First-principles data

Crystal & Symmetry & Method & Wavenumber of the lowest-lying optical phonon at the Brillouin zone centre (negative if imaginary) [cm⁻¹] \\
\hline
tetragonal Zr$_{4}$AlSn & I422, #97 & PET-OMat-S (machine-learned potential) & 70.56 \\